DFT results

We ran r2SCAN meta-GGA on tetragonal Sc2MgNi3 [P4/mmm] and found that its ρλ product along the least favorable axis is 9.68 ×10⁻¹⁶ Ω m².
When monoclinic Nb9O21(AsO4) [C2] is calculated with r2SCAN shifted to the HSE06 gap, the long-wavelength limit of the optical refractive index n∞ is 2.16, the optical dielectric constant is 4.68, the refractive index n (λ = 589 nm) is 2.24, the static electronic birefringence is 0.032, the 589 nm birefringence is 0.033 and the Abbe number (νd) is 21.
We ran r2SCAN meta-GGA on tetragonal Cu9Ag [P4/mmm] and found that its bulk modulus B0 is 154 GPa.
When triclinic C22H28CoN2O10 [P-1] is calculated with r2SCAN+rVV10, the average on-site plus induced spin moment μs per Co is 3 μ_B.
We ran r2SCAN meta-GGA on tetragonal La2Au3Zn4Sn [P-4m2] and found that its plasma frequency is 4.37 eV, its Fermi velocity vF (rms) is 4.98 ×10⁵ m/s, its resistivity–mean free path product (ρλ) is 13.7 ×10⁻¹⁶ Ω m², its lowest plasma frequency ωp is 2.73 eV, its largest intraband plasma frequency is 5.00 eV and its ρ × λ (best axis) is 10.3 ×10⁻¹⁶ Ω m².
We ran r2SCAN meta-GGA on rhombohedral Pt3Ag2 [R-3m] and found that its mean Pt Bader volume is 16.7 Å³ and its mean Ag Bader volume is 14.6 Å³.
We ran r2SCAN meta-GGA on tetragonal SrSc4Pd5 [P4/mmm] and found that its bulk modulus B0 is 96 GPa.
When monoclinic Ba2BiPaS6 [C2/m] is calculated with r2SCAN+rVV10, the valence-band separation Ev1 − Ev2 is 0.17 eV.